compound & case & theory & remark & result \\
\hline
wurtzite-type GaN with indium substituted on 41.7% of the cation sites & fully relaxed, single Ga₂₈In₂₀N₄₈ SQS, single domain & r2SCAN & the same calculation in r2SCAN+rVV10 missed its lab check & d33 piezoelectric coefficient 4.4 pm/V; d31 piezoelectric coefficient -2.2 pm/V; d15 piezoelectric coefficient -4.7 pm/V; d33,f with in-plane substrate clamping, along c 3.05 pm/V \\
Pca21-phase HfO₂ doped with 6.25% Y and 6.25% Gd (cation-site basis) and containing 3.12% compensating O vacancies (O-site basis) & zero stress, single Hf₂₈Y₂Gd₂O₆₂ SQS, single domain, axis 1 ∥ long axis, axis 3 ∥ P (fluorite reference) & LDA & not checked against measurements & d33 piezoelectric coefficient -1.8 pm/V; d31 piezoelectric coefficient 4.5 pm/V; d32 piezoelectric coefficient -3.8 pm/V; d15 piezoelectric coefficient 7.1 pm/V; d24 piezoelectric coefficient 10.3 pm/V; d33,f with in-plane substrate clamping, along c -1.71 pm/V \\
polar orthorhombic ZrO₂ (Pca2₁) with N on 6.25% of anion sites, charge-compensated by vacancies on 3.12% of O sites & at zero stress, Zr₃₂O₅₈N₄ supercell without domain walls, tensor axes: 1 long axis, 3 along P (P = 0 in fluorite) & r2SCAN+rVV10 & not checked against measurements; the polar phase is strongly distorted; a more distorted form of the stress-free polar phase is lower & d33 piezoelectric coefficient -0.1 pm/V; d31 piezoelectric coefficient -0.4 pm/V; d32 piezoelectric coefficient -2.0 pm/V; d15 piezoelectric coefficient 1.4 pm/V; d24 piezoelectric coefficient 13.9 pm/V; d33,f with in-plane substrate clamping, along c -0.94 pm/V \\
GaN (wurtzite), Ca content 16.7% and Ta content 8.33% of cation sites & fully relaxed, single Ga₃₆Ca₈Ta₄N₄₈ SQS, single domain & HSE06 & the same calculation in r2SCAN+rVV10 missed its lab check & d33 piezoelectric coefficient 5.9 pm/V; d31 piezoelectric coefficient -2.7 pm/V; d15 piezoelectric coefficient -4.0 pm/V; d33,f with in-plane substrate clamping, along c 3.72 pm/V \\
Pca2₁ ZrO₂ with 6.25% La on cation sites and 3.12% H on anion sites & zero stress, single Zr₃₀La₂O₆₂H₂ SQS, single domain, axis 1 ∥ long axis, axis 3 ∥ P (fluorite reference) & r2SCAN & not checked against measurements & d33 piezoelectric coefficient -2.1 pm/V; d31 piezoelectric coefficient -4.3 pm/V; d32 piezoelectric coefficient -2.7 pm/V; d15 piezoelectric coefficient -4.3 pm/V; d24 piezoelectric coefficient 7.6 pm/V; d33,f with in-plane substrate clamping, along c -4.24 pm/V \\
ZrO₂:Ti (Pca2₁, Ti on 3.12% of cation sites) & zero stress, single Zr₃₁TiO₆₄ SQS, single domain, axis 1 ∥ long axis, axis 3 ∥ P (fluorite reference) & PBEsol & not checked against measurements & d33 piezoelectric coefficient -2.7 pm/V; d31 piezoelectric coefficient -3.9 pm/V; d32 piezoelectric coefficient -3.3 pm/V; d15 piezoelectric coefficient -4.7 pm/V; d24 piezoelectric coefficient 9.5 pm/V; d33,f with in-plane substrate clamping, along c -4.88 pm/V \\
wurtzite ZnO with Mg on 33.3% of the cation sites & stress-free, one quasi-random Zn32Mg16O48 cell, single domain & HSE06 & the same calculation in r2SCAN+rVV10 missed its lab check & d33 piezoelectric coefficient 12.3 pm/V; d31 piezoelectric coefficient -5.6 pm/V; d15 piezoelectric coefficient -9.1 pm/V; d33,f with in-plane substrate clamping, along c 6.65 pm/V \\
Pca21-phase Hf₀.₅Zr₀.₅O₂ doped with 6.25% Al and 6.25% Ga (cation-site basis) and containing 3.12% compensating O vacancies (O-site basis) & zero stress, single Hf₁₄Zr₁₄Al₂Ga₂O₆₂ SQS, single domain, axis 1 ∥ long axis, axis 3 ∥ P (fluorite reference) & r2SCAN+rVV10 & not checked against measurements; the polar phase is strongly distorted & d33 piezoelectric coefficient -2.3 pm/V; d31 piezoelectric coefficient -2.5 pm/V; d32 piezoelectric coefficient -2.3 pm/V; d15 piezoelectric coefficient -2.9 pm/V; d24 piezoelectric coefficient 10.7 pm/V; d33,f with in-plane substrate clamping, along c -3.76 pm/V \\
wurtzite GaN with Ca on 25% of the cation sites and Si on 25% of the cation sites & stress-free, one quasi-random Ga24Ca12Si12N48 cell, single domain & PBEsol & the same calculation in r2SCAN+rVV10 missed its lab check & d33 piezoelectric coefficient 8.1 pm/V; d31 piezoelectric coefficient -3.4 pm/V; d15 piezoelectric coefficient -3.0 pm/V; d33,f with in-plane substrate clamping, along c 5.20 pm/V \\
AlN (wurtzite), Mg content 16.7% and Ti content 16.7% of cation sites & fully relaxed, single Al₃₂Mg₈Ti₈N₄₈ SQS, single domain & LDA & the same calculation in r2SCAN+rVV10 missed its lab check & d33 piezoelectric coefficient 14.3 pm/V; d31 piezoelectric coefficient -5.3 pm/V; d15 piezoelectric coefficient -2.8 pm/V; d33,f with in-plane substrate clamping, along c 8.74 pm/V \\
cation-codoped polar orthorhombic Hf₀.₅Zr₀.₅O₂ containing Sc (12.5% of cation sites) and Ta (12.5% of cation sites) & zero stress, single Hf₁₂Zr₁₂Sc₄Ta₄O₆₄ SQS, single domain, axis 1 ∥ long axis, axis 3 ∥ P (fluorite reference) & r2SCAN & not checked against measurements & d33 piezoelectric coefficient -1.7 pm/V; d31 piezoelectric coefficient -5.7 pm/V; d32 piezoelectric coefficient -2.1 pm/V; d15 piezoelectric coefficient -4.9 pm/V; d24 piezoelectric coefficient 7.2 pm/V; d33,f with in-plane substrate clamping, along c -3.73 pm/V \\
wurtzite GaN with Fe on 8.33% of the cation sites & stress-free, one quasi-random Ga44Fe4N48 cell, single domain & r2SCAN+rVV10 & this method missed its lab check & d33 piezoelectric coefficient 2.8 pm/V; d31 piezoelectric coefficient -1.5 pm/V; d15 piezoelectric coefficient -3.1 pm/V; d33,f with in-plane substrate clamping, along c 2.01 pm/V \\
cation-codoped polar orthorhombic ZrO₂ containing Sc (3.12% of cation sites) and Nb (3.12% of cation sites) & zero stress, single Zr₃₀ScNbO₆₄ SQS, single domain, axis 1 ∥ long axis, axis 3 ∥ P (fluorite reference) & HSE06 & not checked against measurements & d33 piezoelectric coefficient -1.6 pm/V; d31 piezoelectric coefficient -5.2 pm/V; d32 piezoelectric coefficient -2.5 pm/V; d15 piezoelectric coefficient -4.5 pm/V; d24 piezoelectric coefficient 7.4 pm/V; d33,f with in-plane substrate clamping, along c -3.67 pm/V \\
polar orthorhombic (Pca21) HfO₂ with Ga on 18.8% of the cation sites and compensating vacancies on 4.69% of the O sites & zero stress, single Hf₂₆Ga₆O₆₁ SQS, single domain, axis 1 ∥ long axis, axis 3 ∥ P (fluorite reference) & r2SCAN+rVV10 & not checked against measurements & d33 piezoelectric coefficient -3.6 pm/V; d31 piezoelectric coefficient -1.4 pm/V; d32 piezoelectric coefficient -1.4 pm/V; d15 piezoelectric coefficient -1.1 pm/V; d24 piezoelectric coefficient 5.6 pm/V; d33,f with in-plane substrate clamping, along c -4.40 pm/V \\
wurtzite Ga0.75Sc0.25N with Gd on 2.08% of the cation sites & stress-free, one quasi-random Ga35Sc12GdN48 cell, single domain & HSE06 & the same calculation in r2SCAN+rVV10 missed its lab check & d33 piezoelectric coefficient 8.9 pm/V; d31 piezoelectric coefficient -3.6 pm/V; d15 piezoelectric coefficient -3.3 pm/V; d33,f with in-plane substrate clamping, along c 5.76 pm/V \\
wurtzite AlN with Mg on 12.5% of the cation sites and compensating vacancies on 4.17% of the N sites & fully relaxed, single Al₄₂Mg₆N₄₆ SQS, single domain & r2SCAN & the same calculation in r2SCAN+rVV10 missed its lab check & d33 piezoelectric coefficient 7.5 pm/V; d31 piezoelectric coefficient -2.9 pm/V; d15 piezoelectric coefficient -3.3 pm/V; d33,f with in-plane substrate clamping, along c 5.56 pm/V \\
ZrO₂ in the polar orthorhombic Pca2_1 structure with V replacing 12.5% of the cations and 3.12% of the cation sites left empty for charge compensation & zero stress, single Zr₂₇V₄O₆₄ SQS, single domain, axis 1 ∥ long axis, axis 3 ∥ P (fluorite reference) & r2SCAN & not checked against measurements; uncertain, as one strain is very soft & d33 piezoelectric coefficient -2.0 pm/V; d31 piezoelectric coefficient -6.0 pm/V; d32 piezoelectric coefficient -3.0 pm/V; d15 piezoelectric coefficient -7.0 pm/V; d24 piezoelectric coefficient 12.7 pm/V \\
GaN (wurtzite), Mg content 8.33% and Nb content 4.17% of cation sites & fully relaxed, single Ga₄₂Mg₄Nb₂N₄₈ SQS, single domain & PBEsol & the same calculation in r2SCAN+rVV10 missed its lab check & d33 piezoelectric coefficient 3.8 pm/V; d31 piezoelectric coefficient -1.8 pm/V; d15 piezoelectric coefficient -3.4 pm/V; d33,f with in-plane substrate clamping, along c 2.72 pm/V \\
Al₀.₆₇Sc₀.₃₃N (wurtzite), Mg content 2.08% and Ti content 2.08% of cation sites & fully relaxed, single Al₃₀Sc₁₆TiMgN₄₈ SQS, single domain & r2SCAN+rVV10 & this method missed its lab check & d33 piezoelectric coefficient 25.7 pm/V; d31 piezoelectric coefficient -9.1 pm/V; d15 piezoelectric coefficient -2.2 pm/V; d33,f with in-plane substrate clamping, along c 13.39 pm/V \\
polar orthorhombic (Pca21) Hf₀.₅Zr₀.₅O₂ with Pb on 3.12% of the cation sites and compensating vacancies on 1.56% of the O sites & zero stress, single Zr₁₆Hf₁₅PbO₆₃ SQS, single domain, axis 1 ∥ long axis, axis 3 ∥ P (fluorite reference) & r2SCAN+rVV10 & not checked against measurements & d33 piezoelectric coefficient -2.2 pm/V; d31 piezoelectric coefficient -2.6 pm/V; d32 piezoelectric coefficient -3.1 pm/V; d15 piezoelectric coefficient -2.7 pm/V; d24 piezoelectric coefficient 7.5 pm/V; d33,f with in-plane substrate clamping, along c -3.92 pm/V \\
wurtzite AlN with La on 8.33% of the cation sites, with the dopants filling adjacent basal planes in turn & stress-free, Al44La4N48 cell, single domain & PBEsol & the same calculation in r2SCAN+rVV10 missed its lab check & d33 piezoelectric coefficient 8.0 pm/V; d31 piezoelectric coefficient -3.3 pm/V; d15 piezoelectric coefficient -6.5 pm/V; d33,f with in-plane substrate clamping, along c 5.63 pm/V \\
AlN (wurtzite), Ca content 12.5% and Hf content 12.5% of cation sites & fully relaxed, single Al₃₆Ca₆Hf₆N₄₈ SQS, single domain & r2SCAN+rVV10 & this method missed its lab check & d33 piezoelectric coefficient 12.8 pm/V; d31 piezoelectric coefficient -4.9 pm/V; d15 piezoelectric coefficient -3.1 pm/V; d33,f with in-plane substrate clamping, along c 7.99 pm/V \\
wurtzite-type ZnO with strontium substituted on 16.7% of the cation sites & fully relaxed, single Zn₄₀Sr₈O₄₈ SQS, single domain & PBEsol & the same calculation in r2SCAN+rVV10 missed its lab check & d33 piezoelectric coefficient 18.7 pm/V; d31 piezoelectric coefficient -8.9 pm/V; d15 piezoelectric coefficient -15.5 pm/V; d33,f with in-plane substrate clamping, along c 8.13 pm/V \\
cation-codoped polar orthorhombic HfO₂ containing Sc (6.25% of cation sites) and Ta (6.25% of cation sites) & zero stress, single Hf₂₈Sc₂Ta₂O₆₄ SQS, single domain, axis 1 ∥ long axis, axis 3 ∥ P (fluorite reference) & LDA & not checked against measurements & d33 piezoelectric coefficient -2.4 pm/V; d31 piezoelectric coefficient -1.7 pm/V; d32 piezoelectric coefficient -1.8 pm/V; d15 piezoelectric coefficient -1.8 pm/V; d24 piezoelectric coefficient 7.5 pm/V; d33,f with in-plane substrate clamping, along c -3.62 pm/V \\